According to PET-OMat-S+D3(BJ) (machine-learned potential), C4H12F4O2Se2Sn2 (No. 2) (at 2 gigapascals) (remark: without LO-TO splitting) has an ω_max(Γ) of 3122 1/cm.

At the PET-MAD-S 1.6 (machine-learned potential) level, Ba2SH2 (No. 139) (remark: without LO-TO splitting) shows an ω_max(Γ) of 902 1/cm.

At the SevenNet-0 (machine-learned potential) level, PtAgCu2 (Pmm2) (remark: without LO-TO splitting) shows an ω_max(Γ) of 206 1/cm.

At the r²SCAN+D3(BJ) level, MgGeO2 (No. 107) (remark: without LO-TO splitting) shows an ω_max(Γ) of 655 1/cm.

At the DFT-r2SCAN level, LaCsTe2 (No. 194) (remark: without LO-TO splitting) shows an ω_max(Γ) of 155 1/cm.

According to PET-OMat-S (machine-learned potential), Zr2Fe2Ir4CoNi3Ga4 (Fmm2) (remark: without LO-TO splitting) has an ω_max(Γ) of 267 1/cm.

According to EAM (force field), Ni2PdCo3 (No. 156) (remark: without LO-TO splitting) has an ω_max(Γ) of 306 1/cm.

According to PET-MAD-S 1.6 (machine-learned potential), antiperovskite AlLu3C (remark: without LO-TO splitting) has an ω_max(Γ) of 438 1/cm.

At the MACE-MPA-0 (machine-learned potential) level, CoIn2Si2 (C2/m) (remark: without LO-TO splitting) shows an ω_max(Γ) of 319 1/cm.

At the PET-OMat-S (machine-learned potential) level, zinc-blende Si0.5Sn0.5 ((111) in-plane biaxial strain of -0.75%) (remark: without LO-TO splitting) shows an ω_max(Γ) of 342 1/cm.

According to r²SCAN+D3(BJ), C10H6O6 (C2/c) (at 4.5 GPa) (remark: without LO-TO splitting) has an ω_max(Γ) of 3355 1/cm.

At the SevenNet-0 (machine-learned potential) level, MoCrNb2Ta8 (No. 139) (remark: without LO-TO splitting) shows an ω_max(Γ) of 146 1/cm.